Computed values

MACE-MPA-0 (machine-learned potential) predicts that InB3P4 (P-43m) has a shear modulus (Hill average) of 42.92 GPa, a Young's modulus (Hill average) of 114.2 GPa, an elastic constant C11 of 150.6 GPa, an elastic constant C12 of 92.76 GPa, an elastic constant C44 of 55.92 GPa and a Poisson's ratio (Hill average) of 0.330. DFT (LDA) predicts that Al2NP (P-6m2) has a mean electron mass of 0.15 electron masses.